compound; space group; case; method; remark; result
rhombohedral antimony telluride; #166; silver dopant on an antimony site (AgSb); HSE06 + a hydrogenic model with r²SCAN's band mass; "an unsure finite-size correction; spin-orbit coupling matters here, and is left out; less sure for a partly filled d or f shell; this method missed its lab check"; "transition level above valence band (0/-1) 0.00 eV; transition level below conduction band (0/-1) 0.47 eV; transition level above valence band (-1/-2) 0.00 eV; transition level below conduction band (-1/-2) 0.47 eV"
interstitially incorporated O close to where the SiO2 film meets the 4H-SiC(11-20) substrate; -; 0.8 Å into the amorphous SiO2 from interface 1, bonded to 2 Si at charge 0, bonded to 2 Si at charge -2, Fermi level at the VBM of 4H-SiC, against O2 molecules; r2SCAN meta-GGA; "one site in one model; includes a wider rearrangement of the stack; the defect moves or rebonds away from this site; not converged with the cell's size; its depth differs with its charge; not checked against measurements"; formation energy (charge -2) 2.22 eV
C6H6 adsorbed on Mo/Si-terminated tetragonal MoSi2(110); -; -; rev-vdW-DF2; -; "zero-point energy change on adsorption 0.01 eV; net Bader charge on the adsorbate -0.05 e; work function change on adsorption (one adsorbate per 1.25 nm²) -0.39 eV; highest harmonic wavenumber of the adsorbate 3096 cm-1"
one C atom on free-standing graphene with a single C vacancy whose 3 rim atoms are replaced by N; -; -; HSE06-D3(BJ) on r²SCAN+rVV10 geometries; barely checked against measurements; "binding energy (at its deepest site, against the free atom, positive if bound) 7.46 eV; energy relative to an adatom on the pristine sheet (at its deepest site) -6.49 eV"